First-principles data

## low-density non-crystalline InGaZnO4 (mass density 5.53 g/cm³), O atom (neighbours Zn at 1.94 Å (which has 3 O), In at 2.07 Å (6 O), In at 2.10 Å (5 O); 2.61 Å from the defect) at interstitial H (charge -1; as H on metal; nearest metals Zn at 1.8 Å, In at 1.9 Å, Zn at 2.5 Å, Ga at 2.8 Å and In at 3.1 Å)
r²SCAN ΔSCF results
remark: not checked against measurements; a learned potential made the glass; usually not the lowest form at this charge; without the cell's charged background, about 0.2 eV higher per unit of positive charge
core-level O 1s binding-energy shift (relative to its element's mean in the defect-free film): -0.80 eV

## rearranged model of NH2- and NH-bearing amorphous Si3N4 with Cl replacing NH2 at an areal density of 0.9 nm⁻², 1.16 nm² cell
r²SCAN+rVV10 results
remark: one patch of a glass that a learned potential made
mean Bader charge before the modification (surface Si bonded to 1 Cl of the added atoms): 3.19 e
mean Bader charge after the modification (surface Si bonded to 1 Cl of the added atoms): 3.15 e
mean length of the intact back bonds to N before the modification (surface Si bonded to 1 Cl of the added atoms): 1.757 Å
mean length of the intact back bonds to N after the modification (surface Si bonded to 1 Cl of the added atoms): 1.741 Å

## amorphous In-Ga-Zn oxide (In:Ga:Zn = 3:1:1), O atom (of a hydroxyl; neighbours Zn at 1.99 Å (which has 4 O), In at 2.13 Å (5 O), Zn at 2.41 Å (5 O); H at 1.000 Å; 1.0 Å from the defect) at interstitial H (charge +1; as a hydroxyl; nearest metals Zn at 2.4 Å, Zn at 2.4 Å, In at 2.6 Å, Zn at 2.8 Å and Zn at 2.9 Å)
LAK on r²SCAN geometries results
remark: such values missed their lab check; a learned potential made the glass; the sign means little, as η is near 1
quadrupole coupling C_Q of ¹⁷O: -4.00 MHz
field-gradient asymmetry η: 0.94

## α-Al2O3 (R-3c), N on O's site next to N on O's site, charge +2, C1 symmetry, local vibrational mode: the only one, mainly a stretch of N-N
PBEsol at r²SCAN's lattice results
remark: its lab check passed, but had no case like this
harmonic wavenumber: 1346 cm-1

## amorphous SiO2 surface bearing 4.1 OH per square nanometre, etch step (*O)2Si(OH)2 + H2O(g) + H2O(g) → (*O)Si(OH)3 + *OH + H2O(g) (H2O breaking the Si-O back bond, with a second H2O as the proton's relay), at a site where one Si atom starts bonded to O at 1.60, O at 1.63, O at 1.64, O at 1.64 Å, 1.45 nm² cell
r²SCAN+rVV10 results
remark: one patch of a glass that a learned potential made; one site of one small amorphous model; the surface is metastable, as it has a lower form
Si-O distance at the transition state (a bond that the reaction forms): 1.72 Å
O-H distance at the transition state (a bond that the reaction forms, shorter of two): 1.08 Å
O-H distance at the transition state (a bond that the reaction forms, longer of two): 1.53 Å
O-H distance at the transition state (a bond that the reaction breaks, shorter of two): 1.03 Å
O-H distance at the transition state (a bond that the reaction breaks, longer of two): 1.39 Å
Si-O distance at the transition state (a bond that the reaction breaks): 1.91 Å

## CHBrI⁺ + F + 2e⁻ channel in electron ionization of gaseous CHFBrI
PBE0-D3(BJ)//ωB97X-D3(BJ) results
thermochemical threshold energy at 0 K: 12.36 eV

## Sr2TiO4 member of the Ruddlesden-Popper homologous series, (001) film clamped to the lattice of SrVO3, space group I4/mmm
r²SCAN+rVV10 results
remark: not checked against measurements
mean bond length of Sr: 2.650 Å
shortest bond of Sr: 2.480 Å
effective coordination number of Sr: 8.8
largest displacement of Sr from its ideal site: 0.05 Å
mean bond length of Ti: 1.935 Å
shortest bond of Ti: 1.909 Å

## CoCp(CO)2 adsorbed on bare Ru(0001), coverage 0.99 per nm², intact
r²SCAN+rVV10 results
remark: at best metastable, as a reacted form is lower in r2SCAN+rVV10
deformation energy of the surface: 0.42 eV
deformation energy of the adsorbate: 3.00 eV
interaction energy of the deformed adsorbate and surface: -7.26 eV
nonlocal dispersion term of the adsorption energy: -0.90 eV

## Heusler Ga2IrLi
LAK results
remark: not checked against measurements
Fermi surface area summed over both spins: 36.2 Å⁻²
mean Fermi velocity: 9.82 ×10⁵ m/s
density of states at the Fermi level: 0.341 states/(eV atom)

## gas-phase conversion of MoO2Cl2 to MoO2ClI via protonolysis by HI with release of HCl
PW6B95-D3(BJ)//ωB97X-D3(BJ) results
remark: the same calculation in ωB97M-V missed its lab check on activation energies
activation enthalpy at 298 K (from separated reactants, singlet path): 53.6 kJ/mol

## gaseous SiI4, name: silicon tetraiodide
B2GP-PLYP-D3(BJ)//ωB97X-D3(BJ) results
vertical ionization energy: 9.27 eV

## 2H-aluminium nitride, nitrogen-hydrogen pair (N_i–H_i), charge -2, atom: Al with 1 H at 1.76 Å and 4 N at 1.79 to 1.98 Å, 1.8 Å from the defect
HSE06 ΔSCF on r²SCAN geometries results
remark: such values missed their lab check, which had only other elements
core-level Al 2p binding-energy shift (relative to the perfect crystal): -1.73 eV

## H-terminated 4H-SiC(000-1) (except at the reaction site), reaction CH3* + H* → CH2* + H2(g) (elimination from an adsorbed fragment; the group's H leaves with the other site's H) at two neighbouring top atoms (C-CH3 and C-H), 0.98 nm² cell
HSE06-D3(BJ)//r²SCAN+rVV10 results
remark: not checked against measurements
reaction energy (to the separated products): 4.21 eV
reaction energy (to the adsorbed products, before desorption): 4.12 eV
desorption energy of the gaseous product: 0.09 eV

## diamond cubic elemental silicon, yttrium interstitial (Y_i), net spin 1 μB at charge +2 and 2 μB at charge +1
DD-r²SCAN results
remark: the spin is unsure; from an extrapolated curve; such barriers missed their lab check, and real ones can be far lower
classical capture barrier from the configuration-coordinate curves (electron capture at charge +2): 1.33 eV
classical capture barrier from the configuration-coordinate curves (hole capture at charge +1): 1.02 eV

## NH on hydroxylated monoclinic HfO2(-111) with 2.3 terminal and 2.3 bridging OH per nm², coverage 0.76 per nm², intact
r²SCAN+rVV10 results
deformation energy of the surface: 0.72 eV
deformation energy of the adsorbate: 0.02 eV
interaction energy of the deformed adsorbate and surface: -2.81 eV
nonlocal dispersion term of the adsorption energy: -0.14 eV
zero-point energy change on adsorption: 0.23 eV
highest harmonic wavenumber of the adsorbate: 3486 cm-1

## wurtzite gallium mononitride, gold interstitial (Au_i), net spin 0 μB at charge +1 and 1 μB at charge 0, in a metastable form at charge +1
DFT (r2SCAN) results
remark: one vibration describes it poorly; such values missed their lab check
Huang Rhys factor (charge +1, from the geometry of charge 0): 51
effective phonon energy (charge +1, along the +1/0 configuration coordinate): 14 meV
effective phonon energy (charge 0, along the +1/0 configuration coordinate): 20 meV
emission width at 0 K (hole capture at charge 0): 0.34 eV